{"compound": "tetragonal holmium silver telluride HoAgTe2", "space_group": "P-421m", "method": "HSEsol", "remark": "4f levels left out", "calculated least direct gap [eV]": 1.46, "calculated band gap with spin-orbit coupling [eV]": 1.23}
{"compound": "rhombohedral ordered Mg0.5Zn0.5Te0.5Se0.5", "space_group": "R3m", "method": "DFT-HSE06", "calculated least direct gap [eV]": 2.48}
{"compound": "tetragonal ordered Mg0.8Zn0.2O", "space_group": "I4/m", "method": "DFT-HSE06", "calculated least direct gap [eV]": 5.56}
{"compound": "AuPO4", "space_group": "C2/c", "method": "DFT-HSE06", "calculated least direct gap [eV]": 3.64}